Computed values

- Co₂AlGe (#123), In incorporated on the Ge sublattice, sublattice concentration 1/8: LDA spin polarisation near the Fermi level 0.62 %, net spin moment of the cell 6.484 μB, largest spin moment on one atom 0.455 μB
- Eu₂Ir₃Pt (#166): PBEsol energy of formation -0.67 eV per atom
- TiTaMoIr, (110) film, about 9 Å thick: HSE06 density of states within about 0.2 eV of the Fermi level 0.471 states/eV per atom
- ordered Zr₀.₅Ti₀.₅TaSi₄ (#38), neutral Ta vacancy, calculated in a cell of 36 atoms: HSE12 density of states within about 0.4 eV of the Fermi level 0.227 states/eV per atom
- ordered W₀.₅Mo₀.₅S₁.₅Se₀.₅, neutral Se vacancy in a sheet, calculated in a cell of 36 atoms: HSE06 (remark: doubtful) electron affinity 4.53 eV
- Ru₂Co₂NiSi₁₀, film with its surfaces parallel to the (110) planes, slab thickness of about 9 Å, indexed in the ordered cell, Co atoms nearest the surface replaced with W: r2SCAN work function 4.19 eV
- LiCeCu₂P₂, film with its surfaces parallel to the (112̄0) planes, ~8 Å thick: PBEsol (remark: doubtful) density of states within about 0.2 eV of the Fermi level 1.358 states/eV per atom
- TaNb14Rh (P4/mmm), neutral Nb vacancy (site 1 of 5), 32-atom cell, from the pure elements: PET-OMAD-S (machine-learned potential) defect formation energy 2.76 eV
- MgAg₂SnSe₄ (#121), Mn incorporated on the Ag sublattice, sublattice concentration 1/10: r²SCAN+rVV10 (remark: doubtful: the moment doesn't fit the electron count, so bands are partly filled on this k-mesh) net spin moment of the cell 4.338 μB, largest spin moment on one atom 4.372 μB
- Cs₂PdH₂ (#58): AM05 calculated widest gap near the Fermi level 1.890 eV, calculated gap between filled and empty levels 1.890 eV
- AgAlO2 (P63/mmc), Au substituting for Ag, 1 in 8: r²SCAN+rVV10 substitution energy 0.19 eV
- Sr₈Sb₅Te (#82), Ba incorporated on the Sr sublattice (site 1 of 2), sublattice concentration 1/16: HISS density of states within about 0.4 eV of the Fermi level 0.498 states/eV per atom